Computed values

compound	symmetry	functional	conduction-band effective mass [m₀]
dolomite-type CaCo(CO3)2	-	r2SCAN+U	8.40
monoclinic CdReO4I	C2/m, monoclinic	r2SCAN	5.30
hexagonal ordered Ba1.5Sr1.5SbN	P63/mmc, hexagonal	r2SCAN+rVV10	0.52
monoclinic AlICl6	P21, monoclinic	r2SCAN+rVV10	8.00
orthorhombic KUSbO6	Ima2, orthorhombic	r2SCAN	38.00
orthorhombic Al4CO4 (aluminum tetraoxycarbide)	Cmc21, orthorhombic	r2SCAN	0.40
RbTlPbF6	P312	r2SCAN	7.70
triclinic MoO(PO4)	P-1, triclinic	r2SCAN+U	1.90
orthorhombic RbTmMgTe3	Cmcm, orthorhombic	r2SCAN+rVV10	0.46
orthorhombic bismuth ferrite	-	r2SCAN+U	2.20
Rb3HgCl5	I4/mcm	r2SCAN+rVV10	0.84
triclinic Ba2ZnSc(BO3)3	P-1, triclinic	r2SCAN	0.72
monoclinic Li4CoHfO6	C2, monoclinic	r2SCAN+U	3.80
orthorhombic K2SiAs2	Ibam, orthorhombic	r2SCAN+rVV10	0.83
monoclinic KLiZnCl4	P21/m, monoclinic	r2SCAN+rVV10	0.50
LuHS	P-6m2	r2SCAN	0.30